## Pbam Ti9Se2(010) on Fm-3m CaSe(100)
r2SCAN+rVV10 with HSE06 band edges results
remark: this method failed a lab check: a barrier's change between two metals on one substrate
n-type Schottky barrier: 0.55 eV
p-type Schottky barrier: 2.29 eV

## γ′-Cu$_{3}$Al(100)/4H-CdBr$_{2}$(0001) [4H polytype] contact
r2SCAN+rVV10 with HSE06 band edges results
remark: this method failed a lab check: a barrier's change between two metals on one substrate
n-type Schottky barrier: 0.47 eV
p-type Schottky barrier: 3.41 eV

## hexagonal C(0001) deposited on γ′-Cu$_{3}$Al(001)
r2SCAN+rVV10 results
work per unit area to separate the interface into two free surfaces: 0.47 J/m^2
shortest distance across the interface: 2.95 Å
junction contact potential: -0.49 eV

## C2/m Ni3Sn4(100) on Fm-3m HfN(100)
r2SCAN+rVV10 results
work per unit area to separate the interface into two free surfaces: 2.90 J/m^2
shortest distance across the interface: 1.90 Å
junction contact potential: 2.10 eV

## Pm-3n Cr3Si(100) on I41/amd YSi2(001)
r2SCAN+rVV10 results
work per unit area to separate the interface into two free surfaces: 3.66 J/m^2
shortest distance across the interface: 2.29 Å
junction contact potential: -0.48 eV

## tetragonal CuInS$_{2}$(101) on tetragonal CuAlSe$_{2}$(101)
r2SCAN+rVV10 with dielectric-dependent hybrid r2SCAN band edges results
remark: not checked against measurements
valence band lineup (film measured from the substrate): 0.17 eV
conduction band lineup (film measured from the substrate): -1.23 eV

## rhombohedral Ni$_{3}$Se$_{2}$(10$\bar{1}$1)/rhombohedral CuFeO$_{2}$(01$\bar{1}$2) contact
r2SCAN+rVV10 with HSE06 band edges results
remark: this method failed a lab check: a barrier's change between two metals on one substrate
n-type Schottky barrier: 0.72 eV
p-type Schottky barrier: 1.00 eV

## Y on top of AlN(000$\bar{1}$)
r2SCAN with HSE06 band edges results
remark: this method failed its lab check
n-type Schottky barrier: 2.14 eV
p-type Schottky barrier: 3.46 eV

## bcc W(100) deposited on tetragonal AgYTe$_{2}$(001)
r2SCAN+rVV10 results
shortest distance across the interface: 2.78 Å
interface dipole Δ: 0.16 eV

## YCu$_{2}$ on top of Ge(001)
r2SCAN with HSE06 band edges results
remark: this method failed its lab check
n-type Schottky barrier: 0.25 eV
p-type Schottky barrier: 0.40 eV

## Nb(110) on LaOBr(001) (matlockite structure)
r2SCAN+rVV10 results
interlayer distance at the interface: 2.30 Å

## tetragonal Nb$_{5}$Ge$_{3}$(110)/rhombohedral BaTiF$_{6}$(01$\bar{1}$2) contact
r2SCAN+rVV10 with HSE06 band edges results
remark: this method failed a lab check: a barrier's change between two metals on one substrate
n-type Schottky barrier: 0.53 eV
p-type Schottky barrier: 6.11 eV

## Ti(11$\bar{2}$0)/monolayer MoSe$_{2}$ junction
r2SCAN+rVV10 with HSE06 band edges results
remark: the sheet didn't stay whole; this method failed a lab check: a barrier's change between two contacts, against spectra
n-type Schottky barrier: 0.999 eV
p-type Schottky barrier: 0.806 eV

## tetragonal MgSiAs$_{2}$(001) on zinc-blende BeTe(100), lattice match 2
HSE06 results
remark: not checked against measurements
valence band lineup (film measured from the substrate): -0.45 eV
conduction band lineup (film measured from the substrate): -1.08 eV

## interface between crystalline Ni$_{3}$Al and a-ZrO$_{2}$, with 2 O/nm² at the interface
r2SCAN with HSE06 band edges results
remark: a learned potential made the glass; doubtful
p-type Schottky barrier: 3.601 eV

## Pm-3m AuZn(111) on R-3c Ga2O3(0001)
r2SCAN+rVV10 results
shortest distance across the interface: 2.07 Å
interface dipole Δ: 0.20 eV

## P-4m2 InGaP2(112) [zincblende (110)] on P63/mmc WS2(0001)
r2SCAN+rVV10 with HSE06 band edges results
valence band lineup (film measured from the substrate): -0.02 eV
conduction band lineup (film measured from the substrate): 0.26 eV

## Hg$_{0.125}$Mg$_{0.875}$S$_{0.9375}$Se$_{0.0625}$/GaAs heterostructure, (110) orientation, at the in-plane lattice constant of GaAs
HSE06 with spin–orbit coupling results
remark: this method failed a lab check: barrier for electrons
conduction band lineup (second layer measured from the first layer): -0.038 eV

## Pm-3m RuAl(100) on P-1 Nb2Se9(001)
r2SCAN+rVV10 results
remark: this method failed a lab check: work of separation
work per unit area to separate the interface into two free surfaces: 4.15 J/m^2

## Al$_{0.3125}$Ga$_{0.6875}$As$_{0.9375}$Sb$_{0.0625}$/InAlAs (In fraction 0.125) heterostructure, (001) orientation, at the in-plane lattice constant of InP
HSE06 with spin–orbit coupling results
conduction band lineup (second layer measured from the first layer): 0.214 eV
valence band lineup (first layer measured from the second layer): 0.422 eV
calculated E$_{g}$(first layer): 1.043 eV
calculated E$_{g}$(second layer): 1.679 eV

## tetragonal Nb$_{3}$B$_{2}$(100)/zircon-type HfSiO$_{4}$(100) contact
r2SCAN+rVV10 with HSE06 band edges results
remark: this method failed a lab check: a barrier's change between two metals on one substrate
n-type Schottky barrier: 2.01 eV
p-type Schottky barrier: 5.28 eV

## F-43m ZnS(110) on F-43m BeSe(110)
r2SCAN+rVV10 with HSE06 band edges results
remark: this method missed its lab check
conduction band lineup (film measured from the substrate): -0.47 eV

## NbGa$_{3}$ on top of InAs(001)
r2SCAN results
specific interfacial energy: 1.38 J/m^2

## cubic ZrB$_{12}$(110) deposited on rhombohedral LaAlO$_{3}$(11$\bar{2}$0)
r2SCAN+rVV10 results
remark: this method failed a lab check: work of separation
work per unit area to separate the interface into two free surfaces: 2.19 J/m^2